DFT results

formula  method  remark  log10 of the forward rate constant in s⁻¹ at 200 °C  log10 of the forward rate constant in s⁻¹ at 300 °C  log10 of the forward rate constant in s⁻¹ at 400 °C  log10 of the reverse reaction rate per site in s⁻¹ at unit coverages and 300 °C
H-transfer step from adsorbed CH₃CH(CH₂)OH to the Mo(110) surface, CH₃CH(CH₂)OH* → CH₃C(CH₂)OH* + H*  harmonic transition-state theory on RPBE//rev-vdW-DF2  -  10.8  11.1  11.4  6.1
loss of the CH₃C(CH₂)CHC(CH₂)CH₂ ligand from Ru(CH₃C(CH₂)CHC(CH₂)CH₂)* to the Ru(101̄5) surface, leaving Ru*  harmonic transition-state theory on r2SCAN+rVV10//rev-vdW-DF2  the same calculation in rev-vdW-DF2 missed its lab check on barriers; an earlier saddle may be higher; no saddle, and the path may rise further  6.7  7.7  8.4  5.6